Simulation summary

HSE06 on r2SCAN geometries run on a-InZnO (In:Zn = 1:2), O atom (bonded to 1 In and 2 Zn; 3.73 Å from the defect) at an O vacancy holding one H (charge +1; as H on metal; the missing O was bonded to 5 Zn; nearest metals Zn at 1.9 Å, Zn at 2.0 Å, Zn at 2.1 Å, Zn at 2.4 Å and Zn at 2.5 Å) (remark: such values missed their lab check; a learned potential made the glass) finished: ¹⁷O QCC (C_Q) = 4.44 MHz
DFT-r2SCAN run on a-GaZnO (Ga:Zn = 1:5), O atom (bonded to 1 Ga and 3 Zn; to 1 Ga and 2 Zn without the defect; 3.26 Å from the defect) at an O vacancy holding one H (charge -1; as H on metal; the missing O was bonded to 4 Zn; nearest metals Zn at 1.6 Å, Zn at 1.8 Å, Zn at 2.1 Å, Zn at 2.3 Å and Zn at 3.1 Å) (remark: such values missed their lab check; a learned potential made the glass; it may ionize in a larger cell; metals trap two of the electrons, and in HSE06 such forms are almost never as stable as charge +1; the sign means little, as η is near 1) finished: ¹⁷O QCC (C_Q) = -2.27 MHz, EFG tensor asymmetry = 0.90
HSE06 on r2SCAN geometries run on non-crystalline In–Ga–Zn oxide with [In]:[Ga]:[Zn] = 10:1:1, O atom (bonded to 2 In and 1 Zn; 3.41 Å from the defect) at interstitial H (charge -1; as H on metal; nearest metals In at 1.8 Å, In at 2.6 Å, In at 2.9 Å, In at 3.0 Å and In at 3.1 Å) (remark: such values missed their lab check; a learned potential made the glass; the structure isn't a minimum in HSE06; usually not the lowest form at this charge) finished: ¹⁷O QCC (C_Q) = -3.36 MHz
DFT-r2SCAN run on non-crystalline In–Ga–Zn oxide with [In]:[Ga]:[Zn] = 3:1:2, O atom (bonded to 1 In and 2 Ga; 2.83 Å from the defect) at an O vacancy with one H 2.8 Å away (charge -1; as H on metal; the missing O was bonded to 2 In, 1 Ga and 1 Zn; the metals nearest to the vacant site are In at 1.5 Å, In at 2.1 Å, Zn at 2.2 Å, Ga at 2.2 Å and Ga at 3.4 Å) (remark: such values missed their lab check; a learned potential made the glass; metals trap two of the electrons, and in HSE06 such forms are almost never as stable as charge +1) finished: ¹⁷O QCC (C_Q) = 4.06 MHz, EFG tensor asymmetry = 0.71
HSE06 on r2SCAN geometries run on a-GaZnO (Ga:Zn = 2:1), O atom (bonded to 3 Ga; 3.72 Å from the defect) at an O vacancy holding one H (charge +1; as H on metal; the missing O was bonded to 2 Ga and 2 Zn; nearest metals Ga at 1.7 Å, Ga at 2.2 Å, Zn at 2.5 Å, Zn at 2.5 Å and Zn at 2.9 Å) (remark: such values missed their lab check; a learned potential made the glass) finished: ¹⁷O QCC (C_Q) = 5.69 MHz
HSE06 on r2SCAN geometries run on amorphous In-Ga-Zn oxide (In:Ga:Zn = 2:3:1), O atom (bonded to 1 In and 2 Ga; 3.58 Å from the defect) at an O vacancy (charge +2; the missing O was bonded to 3 In; nearest metals In at 2.2 Å, In at 2.4 Å, In at 2.7 Å, Ga at 2.8 Å and Zn at 3.3 Å) (remark: such values missed their lab check; a learned potential made the glass) finished: ¹⁷O QCC (C_Q) = 4.28 MHz
LAK on r2SCAN geometries run on a-InGaZnO4 (cooling rate 3 K/ps), O atom (bonded to 2 Ga and 1 Zn; 3.41 Å from the defect) at an O vacancy (charge +2; the missing O was bonded to 1 Ga and 2 Zn; nearest metals Zn at 2.1 Å, Ga at 2.1 Å, Zn at 2.9 Å, In at 2.9 Å and Ga at 3.1 Å) (remark: such values missed their lab check; a learned potential made the glass; includes a lasting rearrangement of the glass) finished: ¹⁷O QCC (C_Q) = 4.23 MHz
DFT-r2SCAN run on a-InGaO (In:Ga = 3:1), O atom (bonded to 2 In and 2 Ga; 3.62 Å from the defect) at an O vacancy holding one H (charge +1; as H on metal; the missing O was bonded to 4 In; nearest metals In at 1.9 Å, In at 2.3 Å, In at 2.6 Å, In at 2.8 Å and In at 3.3 Å) (remark: such values missed their lab check; a learned potential made the glass) finished: ¹⁷O QCC (C_Q) = -2.26 MHz, EFG tensor asymmetry = 0.43